Calculations on KGaBr4 (space group No. 19) with r2SCAN+rVV10 yield a ΔHf of -1.35 eV/atom.
Calculations on the (11-20) facet of Sc2SnC MAX phase with r²SCAN yield a workfunction of 2.92 eV.
With HSE06+D3, we obtain for Pb2LaO3I (space group Pmma) a theoretical energy band gap of 3.11 eV.
With r²SCAN, we obtain for Na2LiYH6 (space group No. 14) a V/N of 13.3 Å³ per atom.
Calculations on Na2CdBr2F2 (space group No. 139) with HSE yield a theoretical direct gap Eg^dir of 4.43 eV.
Calculations on PbV6S8 (space group No. 1) with r²SCAN yield a ΔHf of -1.19 eV/atom.
Calculations on ZrO2: monoclinic ZrO2 with 1 C and 2 Y added, and 2 Zr removed, structure 995e4f with PBEsol yield an E_rel (start = 0) of -0.92 eV.
Calculations on Nb4VSn2Si (space group No. 140) with r²SCAN yield a ΔHf of -0.40 eV/atom.
Calculations on HfNF (space group Fddd) with HSE yield a theoretical direct gap Eg^dir of 4.29 eV.
With r²SCAN, we obtain for cubic perovskite KMgCl3 a r2SCAN-calculated ε_inf of 2.66.
With r²SCAN, we obtain for PaAu2In (space group No. 225) a ΔHf of -0.48 eV/atom.
Calculations on RhAs (space group Pnma) with r²SCAN yield a ΔHf of -0.52 eV/atom.